Q: What does HSE06-D3(BJ)//r2SCAN+rVV10 give for the reaction Cl* + Hf(NEtMe)4 → NEtMe* + HfCl(NEtMe)3 (Hf(NEtMe)4 = tetrakis(ethylmethylamido)hafnium) on β-Si3N4(0001) with 6.0 Cl and 6.0 NH per nm² (1.50 nm² cell) (remark: r2SCAN+rVV10 missed its lab check on barriers)?
A: The activation barrier (from the adsorbed state) is 2.51 eV and the transition-state energy (relative to the separated reactants) is 1.73 eV.

Q: What does ωB97M-V//r2SCAN+rVV10 give for the reaction C5H9O2* + H2O → tBuCOOH + OH* at a full inhibitor layer of pivalic acid (bound by tBuCOOH + OH* → C5H9O2* + H2O; 3.3 per nm²) on amorphous HfO2 film surface with an areal OH density of 6.7/nm² (1.19 nm² cell) (remark: r2SCAN+rVV10 missed its lab check on layers' densities and losses; a higher saddle may lie on the way; includes a rearrangement of the surface; one patch of a glass that a learned potential made)?
A: The activation barrier (from the adsorbed state) is 1.35 eV.

Task: estimate the RPBE//r2SCAN+rVV10 result for the reaction C8H10N* + H2 → PhNMe2 + H* at a full inhibitor layer of N,N-dimethylaniline (bound by PhNMe2 → C8H10N* + ½ H2; 2.2 per nm²) on bare TiN(100) surface (1.78 nm² cell) (remark: r2SCAN+rVV10 missed its lab check on layers' densities and losses).
Answer: activation barrier (from the adsorbed state) 0.93 eV, transition-state energy (relative to the separated reactants) 0.99 eV, reaction energy (from the separated reactants to the adsorbed products) 0.00 eV, reaction energy (from the separated reactants to the separated products) -0.67 eV and desorption energy of the gaseous product -0.67 eV

Q: What does optB88-vdW//r2SCAN+rVV10 give for the reaction O-H* + Hf(MeCp)2Me(OMe) → O-Hf(MeCp)2Me* + MeOH (Hf(MeCp)2Me(OMe) = methoxo(methyl)bis(methylcyclopentadienyl)hafnium) on amorphous SiO2 after drying, with exposed, strained Si and a free OH coverage of 1.4 per nm² (1.45 nm² cell) (remark: r2SCAN+rVV10 missed its lab check on barriers; one patch of a glass that a learned potential made; the slab has a lower form)?
A: The activation barrier (from the adsorbed state) is 1.37 eV and the transition-state energy (relative to the separated reactants) is -0.90 eV.

Task: estimate the RPBE//r2SCAN+rVV10 result for the reaction C7H15F3NSi* → CH2* + C6H13F3NSi* at a full inhibitor layer of (dimethylamino)dimethyl(3,3,3-trifluoropropyl)silane (bound by SiMe2(C2H4CF3)(NMe2) → SiC7H15NF3* + ½ H2; 1.9 per nm²) on clean Ru(0001) (1.57 nm² cell) (remark: r2SCAN+rVV10 missed its lab check on layers' densities and losses).
Answer: activation barrier 0.44 eV